G₀W₀@r2SCAN predicts that CaSiN2 in Pca21 (gap: G0W0) has a computed least direct gap by G0W0, before the exciton of 6.04 eV.
G₀W₀@r2SCAN predicts that pseudowollastonite-type SrGeO₃ in C2/c, monoclinic (gap: G0W0) has a computed least direct gap by G0W0, before the exciton of 6.48 eV.
G₀W₀@r2SCAN predicts that Na2WO4 in C2/c (gap: G0W0) has a computed least direct gap by G0W0, before the exciton of 6.41 eV.